Simulation summary

Q: What does PET-MAD-S 1.6 (machine-learned potential) give for HfScRh2Cu2Si4 [#21]?
A: The transverse speed of sound in a polycrystal is 2.832 km/s and the elastic Debye temperature is 386.3 K.

Q: What does DFT (PBEsol) give for Lu2SSe2 [#71]?
A: The transverse speed of sound in a polycrystal is 2.114 km/s and the elastic Debye temperature is 238.4 K.

Task: estimate the DFT (PBEsol) result for Ba5Se4Te [Immm].
Answer: transverse speed of sound in a polycrystal 2.046 km/s and elastic Debye temperature 204.3 K

Q: What does MACE-MPA-0 (machine-learned potential) give for Lu2ScCo3C6 [#5]?
A: The transverse speed of sound in a polycrystal is 3.621 km/s and the elastic Debye temperature is 536.0 K.

Task: estimate the PET-MAD-S 1.6 (machine-learned potential) result for Au4Ca4Bi3Sb [#215].
Answer: transverse speed of sound in a polycrystal 1.752 km/s and elastic Debye temperature 193.5 K

Task: estimate the DFT (PBEsol) result for Lu4S3O4 [Amm2].
Answer: transverse speed of sound in a polycrystal 2.446 km/s and elastic Debye temperature 326.1 K

Task: estimate the DFT (PBEsol) result for CoPtH6 [#148].
Answer: transverse speed of sound in a polycrystal 1.735 km/s and elastic Debye temperature 310.1 K

Task: estimate the PET-MAD-S 1.6 (machine-learned potential) result for Fr2AgAu5S4 [#2] (remark: doubtful: it relaxed to a cell whose proportions differ from the given one's by over 8%).
Answer: transverse speed of sound in a polycrystal 0.910 km/s and elastic Debye temperature 96.02 K

Task: estimate the DFT (PBEsol) result for CaMg2Se3 [Immm].
Answer: transverse speed of sound in a polycrystal 3.031 km/s and elastic Debye temperature 357.2 K

Task: estimate the MACE-MPA-0 (machine-learned potential) result for Hf4Ir4Bi3Sb [P-43m].
Answer: transverse speed of sound in a polycrystal 2.112 km/s and elastic Debye temperature 250.7 K

Q: What does DFT (PBEsol) give for Sb2SiO5 [#36]?
A: The transverse speed of sound in a polycrystal is 2.737 km/s and the elastic Debye temperature is 381.9 K.

Q: What does SevenNet-0 (machine-learned potential) give for Ba3Ca3BiSb2H3 [R32]?
A: The transverse speed of sound in a polycrystal is 1.098 km/s and the elastic Debye temperature is 119.2 K.

Task: estimate the PET-OMat-S (machine-learned potential) result for Pt2Rh3Au4 [#42].
Answer: transverse speed of sound in a polycrystal 1.674 km/s and elastic Debye temperature 222.8 K

Task: estimate the PET-OMat-S (machine-learned potential) result for Zr2Zn2AlIn3 [#69].
Answer: transverse speed of sound in a polycrystal 2.653 km/s and elastic Debye temperature 325.0 K

Task: estimate the DFT (PBEsol) result for V3InO6 [#146].
Answer: transverse speed of sound in a polycrystal 3.316 km/s and elastic Debye temperature 508.3 K

Task: estimate the r2SCAN meta-GGA result for Ga2Al2N3P [Cmm2].
Answer: transverse speed of sound in a polycrystal 4.658 km/s and elastic Debye temperature 655.5 K